Calculated properties

RPBE//rev-vdW-DF2 run on the reaction CN* → C* + N* on Ir(211) finished: E_a from the adsorbed reactant = 1.14 eV
optB88-vdW//rev-vdW-DF2 run on SiIN(C(CH3)(NCH(CH3)2))(CH(CH3)2)* → SiN(C(CH3)(NCH(CH3)2))(CH(CH3)2)* + I* on Si-terminated CoSi2(111) (remark: the same calculation in rev-vdW-DF2 missed its lab check) finished: E_a from the adsorbed reactant = 0.75 eV
optB88-vdW//rev-vdW-DF2 run on the reaction CCCC* → CCC* + C* on Rh(111) (remark: the same calculation in rev-vdW-DF2 missed its lab check) finished: E_a from the adsorbed reactant = 1.26 eV
RPBE//rev-vdW-DF2 run on cleavage of the N,N'-dimethylacetamidinate ligand from RuO(Me-amd) adsorbed on Ru(0001) (both fragments remaining adsorbed), Me-amd: N,N'-dimethylacetamidinate finished: E_a from the adsorbed reactant = 0.07 eV
optB88-vdW//rev-vdW-DF2 run on reaction MoCpN* → Mo(Cp)* + N* on Mo(111) (remark: the same calculation in rev-vdW-DF2 missed its lab check) finished: E_a from the adsorbed reactant = 0.81 eV
rev-vdW-DF2 run on the reaction CH3C* → CH3* + C* on Si-terminated C49-TiSi2(021) (axes a < c < b) (remark: this method missed its lab check) finished: E_a from the adsorbed reactant = 1.42 eV
optB88-vdW//rev-vdW-DF2 run on elementary step CH3N(C)CHCH* → CH3N(C)CHC* + H* at the Al/Co-terminated (110) surface of CoAl (remark: the same calculation in rev-vdW-DF2 missed its lab check; the program warned about an electronic state) finished: E_a from the adsorbed reactant = 0.27 eV
RPBE//rev-vdW-DF2 run on reaction chain-C6* → CCCCC* + C* on Si-terminated IrSi(011) (axes b < a < c), chain-C6: a chain of bare carbon atoms finished: E_a from the adsorbed reactant = 2.28 eV